First-principles data

formula & symmetry & theory & result & experimental value \\
\hline
K$_{2}$NaVO$_{4}$ & Ccc2, orthorhombic & DFT (r2SCAN) & ρ 2.78 g/cm^3; E$_{coh}$ 4.68 eV per atom & - \\
CeRuAg$_{2}$ & P4/nmm, tetragonal & DFT (PBE) & volume per atom 19.7 Å³/atom & - \\
LiAl$_{2}$SbO$_{6}$ & R3, rhombohedral & DFT (r2SCAN) & bulk modulus 186 GPa & - \\
CuMn$_{2}$O$_{6}$ & P$\bar{3}$1m, trigonal & PBEsol+DMFT at 600 K & magnetic-ion share of the DMFT DOS at the gap edge where that share is smaller (0 if gapless or if a wide band sets the gap) 0.0 %; average long-lived magnetic moment of the Mn atoms from DMFT 2.2 μB & - \\
Ba$_{6}$Mg$_{7}$H$_{26}$ & Immm, orthorhombic & DFT (r2SCAN) & formation energy from the elements -0.49 eV per atom & - \\
Cd(OH)Cl·2H$_{2}$O & Cm, monoclinic & r2SCAN+rVV10 & volume per atom 10.6 Å³/atom & - \\
TlV5S8 & Cm & DFT (r2SCAN) & maximum local moment m$_{max}$ 1.67 μB; μ$_{0M}$ 0.09 T; energy of the lowest non-ferromagnetic order relative to the ferromagnetic state -17 meV per magnetic atom & - \\
PbSO$_{4}$ & I4$_{1}$/amd, tetragonal & DFT (r2SCAN) & ρ 5.71 g/cm^3; E$_{coh}$ 4.39 eV per atom & PbSO4 (Pnma): cohesive energy 2390.4 kJ/mol (298 K); PbSO4 (orthorhombic, Pnma): density 6.29 g/cm³ (298 K) \\